* K2HfMoO6 (No. 123): PBEsol ΔEf -2.50 eV/atom
* Ti2Nb2Co5Ni (No. 123): LDA (remark: doubtful: it includes the strain energy of another functional's geometry) ΔEf -0.17 eV/atom
* Sc3Zn2InO8 (No. 8): PBE ΔEf -2.51 eV/atom
* ordered FeSe0.75Te0.25 (No. 25): AM05 (remark: doubtful: it includes the strain energy of another functional's geometry) ΔEf -0.03 eV/atom